DFT results

MgSiO3 (space group R3c, no. 161), neutral Mg vacancy, 40-atom host supercell by DFT (r2SCAN) => average nearest-neighbor outward relaxation at the defect site 0.091 Å, largest host-atom relaxation distance 0.168 Å
WLiO3 (space group R-3c, no. 167) by DFT (LDA) => average volume per atom 10.2 Å^3/atom
ordered Ta0.5Nb0.5N (space group Imm2, no. 44) by SevenNet-l3i5 (machine-learned potential) => B_0 334 GPa
ordered PtGe0.5Si0.5, (010)-oriented slab, roughly 12 angstroms thick, using the ordered phase's crystallographic axes, outermost germanium atoms replaced by tin by DFT-PBEsol => density of states N(E) averaged over approximately E_F ± 0.2 eV 0.434 states/eV per atom
vacancy-ordered double perovskite K2PtBr6 (space group Fm-3m), S substituting for Br, 1 in 24 by DFT (LDA) => total spin magnetic moment of the cell 1 Bohr magnetons, highest spin moment of any atom 0.420 Bohr magnetons
TiCu2Co (space group P4mm, no. 99) by DFT-PBEsol (remark: doubtful) => density of states N(E) averaged over approximately E_F ± 0.2 eV 0.566 states/eV per atom
Al3GaB2N6 (space group Cm, no. 8), neutral Al self-interstitial, vs. pure elements, 36 atoms/cell by PET-OMat-S (machine-learned potential) => formation enthalpy 1.38 eV
CeLaTe6 (space group Amm2), sheet, 1 layer by DFT (r2SCAN) => calculated energy band gap 0.00 eV